| crystal | system | functional | remark | result |
|---|---|---|---|---|
| c-[C(CH<sub>2</sub>)CHCHCHCHCH]* + O* → c-[C(CH)CHCHCHCHCH]* + OH* on Mo(110) | - | optB88-vdW//rev-vdW-DF2 | not checked against measurements | ΔE<sub>rxn</sub> (species adsorbed separately) 1.03 eV |
| the reaction SiIN(CH3)2* → SiN(CH3)2* + I* on Si-terminated C54-TiSi2(111) | - | RPBE//rev-vdW-DF2 | not checked against measurements | ΔE<sub>rxn</sub> (species adsorbed separately) 0.07 eV |
| reaction of adsorbed hfac with adsorbed H<sub>2</sub>O to give adsorbed Hhfac and adsorbed OH on Rh(211) | Hhfac: hexafluoroacetylacetone (enol), hfac: hexafluoroacetylacetonate | optB88-vdW//rev-vdW-DF2 | not checked against measurements | ΔE<sub>rxn</sub> (species adsorbed separately) -0.37 eV |
| amorphous SiO2 with 4.1 OH per nm² | reaction [C2H3O2]* + Zr(NMe2)4 → NMe2* + [C2H3O2]Zr(NMe2)3 (Zr(NMe2)4 = tetrakis(dimethylamido)zirconium) at a full inhibitor layer of acetic acid (bound by AcOH + OH* → C2H3O2* + H2O; 3.4 per nm²), 1.45 nm² cell | r2SCAN+rVV10 | not checked against measurements; one patch of a glass that a learned potential made; the slab has a lower form | ΔE, separated reactants → adsorbed products -1.58 eV; reaction energy to the fully separated products, referenced to the separated reactants -0.60 eV |
| TiBr_ads + H_ads -> Ti_ads + HBr_ads on Al<sub>3</sub>Ti(110) (Al-terminated) | - | optB88-vdW//rev-vdW-DF2 | this method puts whole depositions too far uphill; the program warned about an electronic state | ΔE<sub>rxn</sub> (species adsorbed separately) 2.30 eV |
| the reaction RuO2* → RuO* + O* on Ru(10-11) | - | rev-vdW-DF2 | this method puts whole depositions too far uphill | ΔE<sub>rxn</sub> (species adsorbed separately) -0.11 eV |
| dissociation step *Sc(CH<sub>3</sub>)Br<sub>2</sub> → *ScBr<sub>2</sub> + *CH<sub>3</sub> on the (111) facet of Al<sub>3</sub>Sc terminated by both Al and Sc | - | rev-vdW-DF2 | this method puts whole depositions too far uphill | ΔE<sub>rxn</sub> (species adsorbed separately) 0.13 eV |
| (2×1) Si(100) with Cl on every dimer atom, one each | etch step (*Si)GeCl3 + *Si-Cl → *Si-*Si + GeCl4(g), where the two that stay were already bonded before the step (GeCl4 leaving, with a neighbour's Cl; once the site has reacted with 2 Cl2; Ge in place of the reacting Si atom), simulation cell with a 1.18 nm² cross-section parallel to the surface | r2SCAN+rVV10 | not checked against measurements; includes the strain of a crowded layer | reaction energy to separated products at the most favourable site found -0.23 eV; reaction energy with the products still adsorbed -0.31 eV |
| the reaction Al(CH3CH(CH2)CH3)Br2* → Al(CH3CH(CH2)CH3)Br* + Br* on Al-terminated Al3Ta(110) | - | rev-vdW-DF2 | this method puts whole depositions too far uphill | ΔE<sub>rxn</sub> (species adsorbed separately) 0.36 eV |
| bare copper(100) | reaction aniline → NHPh* + H* (by N-H scission), cell footprint 1.01 nm² | rev-vdW-DF2//r2SCAN+rVV10 | not checked against measurements | ΔE, separated reactants → adsorbed products -0.63 eV |
| the reaction Mo(HN(CH3)2)(N(CH3)2)(NH2)* → Mo(N(CH3)2)(NH2)* + HN(CH3)2* on Mo/N-terminated β-Mo2N(001) | - | rev-vdW-DF2 | this method puts whole depositions too far uphill | ΔE<sub>rxn</sub> (species adsorbed separately) -0.21 eV |
| reaction Ru(acac)(CO)2* → Ru(CO)2* + acac* on Ru/Si-terminated CsCl-type RuSi(110) | acac: acetylacetonate | rev-vdW-DF2 | this method puts whole depositions too far uphill | ΔE<sub>rxn</sub> (species adsorbed separately) 0.44 eV |
| formation of Ir(CH<sub>3</sub>CH(CH<sub>2</sub>)CH<sub>3</sub>)F<sub>5</sub>* and Al(CH<sub>3</sub>CH(CH<sub>2</sub>)CH<sub>3</sub>)2F* from IrF<sub>5</sub>* and Al(CH<sub>3</sub>CH(CH<sub>2</sub>)CH<sub>3</sub>)3F* on the Al/Ir-terminated IrAl(110) slab | - | rev-vdW-DF2 | this method puts whole depositions too far uphill; a bond is so stretched that an adsorbate may be little more than its pieces | ΔE<sub>rxn</sub> (species adsorbed separately) -0.77 eV |
| reaction Ni(tmeda)Cl* + Al(C2H5)3Cl* → Ni(tmeda)(C2H5)Cl* + Al(C2H5)2Cl* on Al/Ni-terminated NiAl(110) | tmeda: tetramethylethylenediamine | r2SCAN+rVV10//rev-vdW-DF2 | this method puts whole depositions too far uphill | ΔE<sub>rxn</sub> (species adsorbed separately) 0.29 eV |
| amorphous Al<sub>2</sub>O<sub>3</sub> with 7.2 OH/nm² | reaction O-H* + HfCp2Cl2 → O-Hf(C5H5)Cl2* + CpH (HfCp2Cl2 = dichlorobis(cyclopentadienyl)hafnium), cell footprint 1.11 nm² | rev-vdW-DF2//r2SCAN+rVV10 | not checked against measurements; one patch of a glass that a learned potential made; the slab has a lower form | ΔE, separated reactants → adsorbed products -1.30 eV; reaction energy to the fully separated products, referenced to the separated reactants -0.80 eV; desorption energy of the gaseous by-product 0.50 eV |
| reaction of adsorbed H<sub>2</sub>O with adsorbed O to give 2 adsorbed OH on W(110) | - | rev-vdW-DF2 | not checked against measurements | ΔE<sub>rxn</sub> (species adsorbed separately) -0.03 eV |
| Cl atom transfer from adsorbed Al(CH<sub>3</sub>)<sub>2</sub>ClI to the Al-terminated θ-CuAl<sub>2</sub>(001) surface, leaving Al(CH<sub>3</sub>)<sub>2</sub>I* | - | optB88-vdW//rev-vdW-DF2 | this method puts whole depositions too far uphill | ΔE<sub>rxn</sub> (species adsorbed separately) 0.01 eV |
| 2×1 reconstruction of the clean Ge(001) surface | reaction Bi (adatom) + Ge (top layer) → Bi (top layer) + Ge (adatom) (an adatom's exchange into the top layer), cell cross-section 2.56 nm² parallel to the surface | HSE06-D3(BJ)//r2SCAN+rVV10 | not checked against measurements | reaction energy -0.03 eV |